Within r²SCAN+rVV10, the α-PbO2-type magnesium hydride(010) surface is found to have a VBM depth below vacuum of 6.31 eV.

Within r²SCAN+rVV10, the Li2SrBr4(100) surface (C2/m) is found to have a VBM depth below vacuum of 7.36 eV.

Within r2SCAN meta-GGA, the YAl3N4(010) surface (Cm) is found to have a VBM depth below vacuum of 4.21 eV.

Within r2SCAN meta-GGA, the BaZnGeSe4(110) surface (Ama2) is found to have a VBM depth below vacuum of 5.99 eV.

the GePo2O6(011) surface (P2_1/c) was studied in r2SCAN meta-GGA, where its VBM depth below vacuum equals 6.65 eV.

Within r²SCAN+U, the α-MnMoO4-type chromium vanadate(110) surface is found to have a VBM depth below vacuum of 6.36 eV.

the La4Ce7O20(1-20) surface (P-1) was studied in r2SCAN meta-GGA, where its VBM depth below vacuum equals 5.98 eV.

The (001) surface of AlCl3 (C2/m) was studied in r²SCAN+rVV10, where its VBM depth below vacuum equals 8.52 eV.

the tin(II) chloride fluoride(001) surface (Pnma) was studied in r²SCAN+rVV10, where its VBM depth below vacuum equals 6.65 eV.

The (10-10) surface of K2Sr2Si2O7 (P-31m) was studied in r2SCAN meta-GGA, where its VBM depth below vacuum equals 3.56 eV.

Within r²SCAN+U, the KCrV2O7(100) surface (P2/c) is found to have a VBM depth below vacuum of 4.42 eV.

Within r2SCAN meta-GGA, the AgIn5Se8(001) surface (P-42m) is found to have a VBM depth below vacuum of 5.70 eV.

The (01-12) surface of NiPdF6 (R-3) was studied in r²SCAN+U, where its VBM depth below vacuum equals 9.34 eV.

Within r²SCAN+rVV10, the CuAu-I GaAlAs2(112) surface is found to have a VBM depth below vacuum of 5.41 eV.

Within r2SCAN meta-GGA, the (110) surface of AgGaTe2 (I-42d) is found to have a VBM depth below vacuum of 5.39 eV.

the AgCuAl2S4(102) surface (I-42m) was studied in r2SCAN meta-GGA, where its VBM depth below vacuum equals 5.70 eV.